Q: What does DFT (r2SCAN) give for YbY2RhPd2Pb3 (Amm2)?
A: The DOS at the Fermi level is 0.85 per eV per atom.

Q: What does DFT (r2SCAN) give for Ni4RuPt3 (C2/m)?
A: The DOS at the Fermi level is 1.19 per eV per atom.

Task: estimate the DFT (r2SCAN) result for Ta6Nb5Sb (tantalum niobium antimonide) (Immm).
Answer: DOS at the Fermi level 1.09 per eV per atom

Q: What does r2SCAN+rVV10 give for Y8Pt3PTe4 (R-3m)?
A: The DOS at the Fermi level is 0.73 per eV per atom.

Task: estimate the DFT (r2SCAN) result for SrRuSn3 intermetallic (I4mm).
Answer: DOS at the Fermi level 0.76 per eV per atom

Task: estimate the DFT (r2SCAN) result for GdZnSn2 intermetallic (P4/nmm).
Answer: DOS at the Fermi level 0.36 per eV per atom

Task: estimate the DFT (r2SCAN) result for Y3Co3Ga8 intermetallic (Immm).
Answer: DOS at the Fermi level 0.31 per eV per atom

Task: estimate the DFT (r2SCAN) result for Zr3Ni2PdAl3 (P-62m).
Answer: DOS at the Fermi level 0.41 per eV per atom

Q: What does DFT (r2SCAN) give for BaMg4Sn8 intermetallic (I4/mmm)?
A: The DOS at the Fermi level is 0.49 per eV per atom.

Q: What does DFT (r2SCAN) give for YCoAl5 intermetallic (P4/mmm)?
A: The DOS at the Fermi level is 0.26 per eV per atom.

Q: What does r2SCAN+rVV10 give for Cu2ZnMnTe4 (copper zinc manganese telluride) (I-42m)?
A: The DOS at the Fermi level is 0.51 per eV per atom.

Q: What does DFT (r2SCAN) give for Y3Cu3Ga8 intermetallic (C2/m)?
A: The DOS at the Fermi level is 0.35 per eV per atom.

Q: What does r2SCAN+rVV10 give for K2UZr2Te6 (potassium uranium zirconium telluride) (C2/m)?
A: The DOS at the Fermi level is 0.34 per eV per atom.

Q: What does DFT (r2SCAN) give for Sr2Ir3PdGe4 (strontium iridium palladium germanide) (P-4m2)?
A: The DOS at the Fermi level is 0.62 per eV per atom.

Task: estimate the DFT (r2SCAN) result for Sc2AgIn intermetallic (Fm-3m).
Answer: DOS at the Fermi level 0.61 per eV per atom

Task: estimate the DFT (r2SCAN) result for AgZn8Ga6 (R-3).
Answer: DOS at the Fermi level 0.30 per eV per atom

Q: What does DFT (r2SCAN) give for Ca2Pd4Zn5 intermetallic (Fmmm)?
A: The DOS at the Fermi level is 0.32 per eV per atom.

Q: What does DFT (r2SCAN) give for Sc2Mg3Zr intermetallic (P4/mmm)?
A: The DOS at the Fermi level is 0.76 per eV per atom.

Q: What does DFT (r2SCAN) give for FePd2Au2 (I4/mmm)?
A: The DOS at the Fermi level is 0.40 per eV per atom.

Q: What does DFT (r2SCAN) give for Ti6GeN (R-3m)?
A: The DOS at the Fermi level is 0.44 per eV per atom.

Q: What does DFT (r2SCAN) give for Sc2MgNbC (P4/mmm)?
A: The DOS at the Fermi level is 0.50 per eV per atom.

Task: estimate the DFT (r2SCAN) result for Sc2PtSi2 (P4/mbm).
Answer: DOS at the Fermi level 0.37 per eV per atom

Task: estimate the DFT (r2SCAN) result for VIr5 intermetallic (Cmmm).
Answer: DOS at the Fermi level 0.57 per eV per atom

Q: What does DFT (r2SCAN) give for MnRuAs (Pnma)?
A: The DOS at the Fermi level is 0.12 per eV per atom.

Task: estimate the DFT (r2SCAN) result for CoInCrS3 (cobalt indium chromium sulfide) (P21/m).
Answer: DOS at the Fermi level 0.14 per eV per atom

Q: What does DFT (r2SCAN) give for KAu4Sn6 intermetallic (Fddd)?
A: The DOS at the Fermi level is 0.29 per eV per atom.

Task: estimate the DFT (r2SCAN) result for Ca3YZn4 (P4/mmm).
Answer: DOS at the Fermi level 0.60 per eV per atom

Task: estimate the DFT (r2SCAN) result for YZrNi2P2 (yttrium zirconium nickel phosphide) (P63/mmc).
Answer: DOS at the Fermi level 0.28 per eV per atom

Task: estimate the DFT (r2SCAN) result for W3Ni2N (tungsten nickel nitride) (P4132).
Answer: DOS at the Fermi level 0.39 per eV per atom

Q: What does DFT (r2SCAN) give for ZrTiRh intermetallic (Imma)?
A: The DOS at the Fermi level is 0.75 per eV per atom.

Q: What does DFT (r2SCAN) give for La2CoZnC (lanthanum cobalt zinc carbide) (P4/mmm)?
A: The DOS at the Fermi level is 0.62 per eV per atom.

Q: What does DFT (r2SCAN) give for AgAu14Ga intermetallic (Amm2)?
A: The DOS at the Fermi level is 0.31 per eV per atom.